Q: What does r²SCAN give for Re8CuSi5 (P4/mmm)?
A: The density is 15.16 g/cm³, the energy above competing phases is 110 meV/atom, the cohesive energy is 6.41 eV/atom and the states at Fermi level is 0.37 per eV per atom.

Task: estimate the G0W0 with spin-orbit coupling result for 2H-MoTe2.
Answer: calculated band gap 1.07 eV
When it is measured, the band gap is 1.0 eV (2H, bulk, indirect).

Task: estimate the r²SCAN result for B4 MgS.
Answer: formation energy -1.66 eV/atom
Experiment gives MgS (Fm-3m) a formation enthalpy of -347 kJ/mol (298 K).

Task: estimate the r²SCAN result for PdCu2Te(001) (I4/mmm).
Answer: surface energy 0.07 J/m2

Task: estimate the r²SCAN result for L11 PtCu(01-12) (R-3m).
Answer: surface energy 1.71 J/m2

Q: What does r2SCAN+rVV10 give for CsRbMgCd2Te4 (Pbam)?
A: The formation energy is -0.96 eV/atom.

Task: estimate the phonons alone in r2SCAN, at 300 K result for Sc2BeBSe (P-6m2) (spin-orbit: if heavy).
Answer: phonon-limited resistivity at 300 K in r2SCAN, with any correction for spin-orbit coupling 35.26 μΩ cm and mean free path of electrons at 300 K in r2SCAN, with any correction for spin-orbit coupling 4.8 nm

Q: What does r2SCAN+rVV10 give for HgMo3Se6 (P-6m2)?
A: The calculated band gap is 0.59 eV.

Q: What does r²SCAN give for SiO2 (I-42d)?
A: The formation energy is -2.93 eV/atom.
In the lab, SiO2 (phase not stated) shows a formation enthalpy of -3.147 eV/atom (298 K, crystalline).

Q: What does r2SCAN's bands fitted to HSE06's (with spin-orbit coupling) give for Ba4ZnGa12Ge4P6 (I-43m) (temperature: 600, bands: hse06, carriers: electrons, doping: 19)?
A: The band gap of the bands used, in HSE06 with spin-orbit coupling is 1.09 eV.

Task: estimate the r2SCAN, from the optical spectrum result for La3Al2I4 (P3m1).
Answer: plasma energy of the free electrons 1.65 eV

Task: estimate the the Bethe-Salpeter equation for an X-ray absorption spectrum (on r2SCAN's bands) result for Si2(CN2)N2 (Cmc21).
Answer: cross-section at the first peak of the C K edge by the Bethe-Salpeter equation 13.9 Mb

Q: What does r2SCAN+rVV10 give for Cs4HgCdSn2 (Pmma)?
A: The volume is 44.7 Å³/atom.

Task: estimate the r²SCAN result for Fe4CoNi2(21-37) (R-3m).
Answer: work function 4.24 eV

Q: What does r2SCANh give for La4MgW8O27 (P-3c1)?
A: The density is 7.87 g/cm³ and the energy above competing phases is 82 meV/atom.

Task: estimate the r²SCAN result for the (10-17) surface of Mo3Re2C4 (R3m).
Answer: surface energy 3.30 J/m2

Task: estimate the r2SCAN's bands with HSE06's correction to the gap (with spin-orbit coupling) result for In2Al2GeTe4 (C2) (temperature: 600, carriers: electrons, doping: 19).
Answer: calculated band gap with spin-orbit coupling 1.77 eV

Task: estimate the r2SCANh result for Pb4La4Ti7O24 (R3).
Answer: calculated band gap 3.44 eV

Task: estimate the PBEsol result for HoScHg (Pnma).
Answer: density 9.51 g/cm³ and states at Fermi level 0.40 per eV per atom

Q: What does r2SCAN+rVV10 give for CuN3(310) (I41/amd) (remark: perhaps lowered by a distortion)?
A: The surface energy is 0.16 J/m2.

Task: estimate the HSE06 result for K4RuF6 (R-3c).
Answer: highest vibration at Γ, without the longitudinal shift, in HSE06 426 cm⁻¹, strength of the strongest infrared line in HSE06 466 km/mol per formula unit, strength per volume of all the infrared lines in HSE06 8.97 km/mol per Å³, share of the strongest infrared line in the strength of all, in HSE06 28 % and frequency of the strongest infrared line in HSE06 373 cm⁻¹

Task: estimate the HSE06 result for BiTa7O19 (P-6c2).
Answer: calculated band gap 4.43 eV

Task: estimate the r2SCAN+rVV10 result for LaAcO2Te(021) (Pmmn).
Answer: surface energy 0.88 J/m2

Task: estimate the r2SCAN+rVV10 result for ThSn2N (P4/nmm).
Answer: highest plasma frequency of any direction 4.53 eV and difference between the highest and the lowest plasma frequency 2.91 eV

Q: What does r2SCANh give for Na2BiTi2TaO3F12 (Cc)?
A: The formation energy is -3.29 eV/atom.

Task: estimate the HSE06 result for pyrochlore La2Ti2O7 (Fd-3m).
Answer: formation energy -3.43 eV/atom

Q: What does r²SCAN give for Bi2Co3O9 (I23)?
A: The largest atomic moment is 0.57 μB, the magnetisation is 0.22 T and the lead of parallel spins over the best other order is 12 meV per magnetic atom.

Task: estimate the r²SCAN result for Co4Sn6Te3S3 (R-3).
Answer: formation energy -0.27 eV/atom

Q: What does r²SCAN give for Cu2Mn3S4 (Cc)?
A: The density is 4.09 g/cm³, the energy above competing phases is 19 meV/atom and the cohesive energy is 4.05 eV/atom.

Q: What does r²SCAN give for BaBi4Ti2Sn2O15(010) (Cmc21) (remark: perhaps lowered by a distortion)?
A: The surface energy is 0.85 J/m2.

Task: estimate the r2SCAN, intrinsic part, bands filled at 300 K result for Ta3AuAl2C (Fd-3m).
Answer: spin Hall conductivity in r2SCAN -784 ħ/e S/cm and spin Hall conductivity in r2SCAN with the spin along its own flow 0 ħ/e S/cm

Q: What does HSE06 give for MgNb2O4 (Pnnm)?
A: The calculated band gap is 2.17 eV.